We ran PBEsol on silicon-doped wurtzite Al<sub>0.75</sub>Sc<sub>0.25</sub>N (6.25% of the cation sites) with 2.08% compensating cation vacancies ((0001) film at -3% biaxial strain, one quasi-random Al32Sc12Si3N48 cell, uniform polarization reversal through the layered hexagonal structure) (remark: not checked against measurements) and found that its polarisation switching barrier is 452.0 meV per formula unit, its reaction energy of polarization switching, E<sub>final</sub> − E<sub>initial</sub>, without dopant rearrangement is -2.8 meV per formula unit and its P<sub>s</sub> = ΔP/2 along the c axis is 132.1 μC cm⁻².